| crystal | theory | remark | result |
|---|---|---|---|
| Fe(110) on ZnO(10−10) (wurtzite structure) | r2SCAN+rVV10 | this method failed a lab check: a work of adhesion's change between two substrates | work of separation 2.15 J/m²; work of adhesion (at most twice the metal's surface energy) 2.15 J/m²; contact angle 104 degrees |
| Fm-3m Au(110) on P63mc InN(11-20) | r2SCAN+rVV10 | this method failed a lab check: work of separation | work of separation 1.70 J/m² |
| cubic TaC (100)/Chevrel-phase Mo3Te4 (10-11) interface | r2SCAN+rVV10 | - | work of separation 1.03 J/m²; shortest distance across 2.74 Å; contact potential -1.44 eV |
| Fm-3m Al(100) on Cmce Ba5Sb4(001), fit 2 | r2SCAN+rVV10 | this method failed a lab check: work of separation | work of separation 0.731 J/m² |
| SrHfO3 (001) (orthorhombic perovskite type) covered by Al3Sc (111) | r2SCAN+rVV10 | this method failed a lab check: a work of adhesion's change between two substrates | work of separation 1.33 J/m²; work of adhesion (at most twice the metal's surface energy) 1.33 J/m²; contact angle 96.6 degrees |
| Fm-3m LiCl(100) on P-4m2 AlInP2(001) [zincblende (100)] | r2SCAN+rVV10 | - | work of separation 0.307 J/m²; shortest distance across 2.57 Å; interface dipole -0.225 eV |
| K-terminated KMgF3 (001) (cubic perovskite type) covered by Hf (0001) | r2SCAN+rVV10 | this method failed a lab check: a work of adhesion's change between two substrates | work of separation 0.440 J/m²; work of adhesion (at most twice the metal's surface energy) 0.444 J/m²; contact angle 143 degrees |
| fcc Cu (110)/trigonal GeO2 (10-11) interface | r2SCAN+rVV10 | this method failed a lab check: work of separation | work of separation 1.64 J/m² |
| columbite MgNb2O6 (100)/ferroelectric orthorhombic HfO2 (210) interface | r2SCAN+rVV10 | - | work of separation 2.21 J/m²; shortest distance across 1.95 Å; interface dipole -1.55 eV |
| P63/mmc Ti3AlC2(0001) on Pmc21 AlGaN2(010) [wurtzite (10-10)], fit 4 | r2SCAN+rVV10 | this method failed a lab check: work of separation | work of separation 3.39 J/m² |
| R-3m PdCoO2(0001) on P6/mmm BaAg5(0001), fit 2 | r2SCAN+rVV10 | - | work of separation 3.49 J/m²; shortest distance across 2.14 Å; contact potential 4.77 eV |
| cubic CdS (110)/orthorhombic InS (010) interface | r2SCAN+rVV10 | - | work of separation 0.803 J/m²; shortest distance across 2.46 Å; interface dipole -0.946 eV |
| cubic GaP (110)/tetragonal BaWO4 (001) interface | r2SCAN+rVV10 | - | work of separation 0.460 J/m²; shortest distance across 1.98 Å; interface dipole 1.61 eV |
| cubic PbS (100)/cubic AgBr (100) interface | r2SCAN+rVV10 | - | work of separation 0.743 J/m²; shortest distance across 2.64 Å; interface dipole -1.09 eV |
| rock-salt LiF (100)/cubic PtP2 (100) interface | r2SCAN+rVV10 | - | work of separation 0.278 J/m²; shortest distance across 2.82 Å; interface dipole -0.452 eV |
| orthorhombic CaTiO3 (010)/TiO2 (112) [I41/amd] interface, lattice match 2 | r2SCAN+rVV10 | - | work of separation 1.40 J/m²; shortest distance across 1.92 Å; interface dipole -0.590 eV |
| rhombohedral PdCoO2 (01-12)/monoclinic Ga2O3 (100) interface | r2SCAN+rVV10 | this method failed a lab check: work of separation | work of separation 1.67 J/m² |
| cubic LiBr (110)/tetragonal Si3Ge (112) [diamond structure (110)] interface, lattice match 2 | r2SCAN+rVV10 | - | work of separation 0.719 J/m²; shortest distance across 2.56 Å; interface dipole -1.29 eV |
| trigonal MgBr2 (0001)/trigonal Ag2BaS2 (0001) interface | r2SCAN+rVV10 | - | work of separation 0.311 J/m²; shortest distance across 3.14 Å; interface dipole -0.478 eV |
| Ta(110) on TiO2-ended SrTiO3(001) (cubic perovskite structure) | r2SCAN+rVV10 | this method failed a lab check: a work of adhesion's change between two substrates | work of separation 2.73 J/m²; work of adhesion (at most twice the metal's surface energy) 2.73 J/m²; contact angle 92.6 degrees |
| cubic BaF2 (110)/delafossite CuCrO2 (1-102) interface | r2SCAN+rVV10 | - | work of separation 0.936 J/m²; shortest distance across 1.96 Å; interface dipole -0.905 eV |
| cubic BaO (100)/orthorhombic CaTiO3 (010) interface | r2SCAN+rVV10 | - | work of separation 2.61 J/m²; shortest distance across 2.02 Å; interface dipole -3.23 eV |
| Fm-3m KI(100) on R-3c IrF3(10-11) | r2SCAN+rVV10 | - | work of separation 0.763 J/m²; shortest distance across 2.41 Å; interface dipole -3.56 eV |
| MoC (10−11) (tungsten carbide type) covered by Mo (110) | r2SCAN+rVV10 | - | work of separation 4.62 J/m²; work of adhesion (at most twice the metal's surface energy) 4.62 J/m²; contact angle 68.2 degrees; spacing 2.12 Å |
| hexagonal AlN (0001)A/hexagonal ZnO (0001)B interface, lattice match 4 | r2SCAN+rVV10 | - | work of separation 5.01 J/m²; shortest distance across 1.82 Å; interface dipole 0.539 eV |
| α-W (110)/C40 TaGe2 (10-10) interface | r2SCAN+rVV10 | - | work of separation 4.21 J/m²; shortest distance across 2.55 Å; contact potential 0.822 eV |
| bilayer 1T′-MoTe2 | r2SCAN+rVV10 | this method failed a lab check: work of separation | work of separation 0.330 J/m² |
| trigonal La2O3 (0001)/trigonal Ge2As2Te5 (0001) interface | r2SCAN+rVV10 | - | work of separation 0.436 J/m²; shortest distance across 3.55 Å; interface dipole -0.158 eV |
| tetragonal ZrO2 (100)/monoclinic Cu2SiS3 (010) interface | r2SCAN+rVV10 | - | work of separation 1.77 J/m²; shortest distance across 1.66 Å; interface dipole -2.70 eV |
| R-3m RbHoO2(0001) on P42/nmc HfO2(101) | r2SCAN+rVV10 | - | work of separation 0.263 J/m²; shortest distance across 3.31 Å; interface dipole -0.749 eV |
| Fm-3m Rh(100) on P4/mmm MnGa(001), fit 2 | r2SCAN+rVV10 | - | work of separation 5.82 J/m²; shortest distance across 2.64 Å |
| cubic FeCo (110)/orthorhombic SrZrO3 (001) interface | r2SCAN+rVV10 | this method failed a lab check: work of separation | work of separation 1.55 J/m² |